Simulation summary

The (110) surface of Ta5Nb4Pt in P4/mmm, no. 123 (9.3 Å thick film) was studied in HSE06, where its DOS within ~0.2 eV of EF equals 0.742 states/eV per atom.